Calculated properties

P substituting for Si at the (011) twin boundary in MnP-type NiSi, 1.51 solute atoms per nm²; RPBE (remark: not checked against measurements); segregation energy from the same sort of site in bulk NiSi (negative if bound) (most stable site): -0.09 eV